RPBE-D3(0) on r2SCAN+rVV10 geometries predicts that one H2O molecule on free-standing graphene with a 16-atom hole (four rings, fused as in pyrene) whose 10 rim atoms each carry one F (remark: r2SCAN+rVV10 missed its lab check on the few such cases measured) has an adsorption energy (in its physisorption well, negative if bound) of -0.178 eV.

HSE06-D3(BJ) on r2SCAN+rVV10 geometries predicts that one N2 molecule on free-standing monolayer 1H-MoS2 with a vacancy of one Mo and three of its S neighbours (cut from the upper face) (remark: r2SCAN+rVV10 missed its lab check on the few such cases measured; the defect has reconstructed, with an atom moved to another site) has an adsorption energy (in its physisorption well on the upper side, negative if bound) of -0.207 eV.